With PBEsol ΔSCF on r²SCAN+rVV10 geometries, we obtain for a surface O atom (bonded to H and 2 La; accepting an H bond from N; 0.1 Å above the adsorbate-free surface's top heavy atom) beside intact adsorbed aniline on hydroxylated h-La2O3(0001) with 10.0 OH nm⁻² (coverage 0.83 per nm²) (remark: its lab check passed, but had no case like this; one of several forms of this termination; the surface is metastable, as it has a lower form; a bond of the surface opens; a little less sure, as it converged slowly) an O 1s binding energy (referenced to the vacuum level of the adsorbate-free surface, calibrated to one measured line) of 534.57 eV.
Calculations on an O atom (bonded to C) of intact adsorbed RuCpEt(CO)2 on hydroxylated monoclinic HfO2(-111), with 2.3 terminal OH and 2.3 bridging OH per nm² (coverage 0.76 per nm²) with r²SCAN ΔSCF on r²SCAN+rVV10 geometries (remark: its lab check passed, but had no case like this) yield an O 1s binding energy (referenced to the vacuum level of the adsorbate-free surface, calibrated to one measured line) of 538.81 eV, an O 1s core-level shift with respect to the substrate line of 3.61 eV, an initial-state contribution to the substrate-referenced oxygen 1s binding-energy shift of 2.69 eV and a ΔBE_final(O 1s) vs. substrate peak of 0.92 eV.
With HSE06 ΔSCF on r²SCAN+rVV10 geometries, we obtain for an O atom (in C6H15O3Ti; bonded to C and Ti; one of 2 alike) of the adsorbed product of the step O-H* + Ti(OEt)4 → O-Ti(OEt)3* + EtOH on TiO2(001) (anatase, hydroxylated, terminal OH at 4.7 nm⁻²) (coverage 0.78 per nm²) (remark: its lab check passed, but had no case like this; the real surface's full reconstruction is left out; the product may have lower forms) an O 1s binding energy (referenced to the vacuum level of the adsorbate-free surface, calibrated to one measured line) of 536.76 eV and an O 1s core-level shift with respect to the substrate line of 1.01 eV.
With r²SCAN ΔSCF on r²SCAN+rVV10 geometries, we obtain for a surface O atom (bonded to 2 Al, and to Ta of the adsorbate; accepting an H bond from O; level with the adsorbate-free surface's top heavy atom) beside the adsorbed product of the step O-H* + Ta(NtBu)(NEt2)3 → O-Ta(NtBu)(NEt2)2* + HNEt2 on hydroxylated (0001) surface of α-Al2O3 with a bridging OH density of 15.3 nm⁻² (coverage 0.73 per nm²) (remark: its lab check passed, but had no case like this; the product may have lower forms) an O 1s binding energy (referenced to the vacuum level of the adsorbate-free surface, calibrated to one measured line) of 533.62 eV, an O 1s core-level shift with respect to the substrate line of -0.62 eV, an initial-state contribution to the substrate-referenced oxygen 1s binding-energy shift of -0.25 eV and a ΔBE_final(O 1s) vs. substrate peak of -0.37 eV.
Calculations on an O atom (in C4H10AlO3; bonded to 2 O) of the adsorbed product of the step O-AlEt2* + O3 → O-AlEt(CH2CH2-OOOH)* (earlier: AlEt3 monomer binds at O-H and loses Et as C2H6) on SiO2(101) (α-cristobalite, single SiOH: 4.9 nm⁻²) (coverage 0.61 per nm²) with r²SCAN ΔSCF on r²SCAN+rVV10 geometries (remark: its lab check passed, but had no case like this; the product may have lower forms; less sure, as electrons probably drifted into a level that the hole pulls down) yield an O 1s binding energy (referenced to the vacuum level of the adsorbate-free surface, calibrated to one measured line) of 539.97 eV, an O 1s core-level shift with respect to the substrate line of 2.00 eV and a ΔBE_final(O 1s) vs. substrate peak of -0.58 eV.